DFT results

formula	case	functional	remark	computed mean energy of the lowest impurity band in the gap (above the valence band edge) [eV]	computed bottom of the lowest impurity band in the gap (above the valence band edge) [eV]	computed top of the lowest impurity band in the gap (above the valence band edge) [eV]	filling of the lowest impurity band in the gap [%]	share on S of the lowest impurity band in the gap [%]	share on S's neighbors of the lowest impurity band in the gap [%]
β-Ga2O3 (space group C2/m) doped with 1.6×10²¹ cm⁻³ S (2.78% substitution on the O sublattice)	periodic array of neutral dopants, site beside 3 Ga (1 of them tetrahedral), at the undoped r2SCAN lattice, no spin-orbit coupling	HSE06 on r²SCAN geometries	not checked against measurements; the valence band edge is ill-defined	0.10	0.02	0.35	100	22	9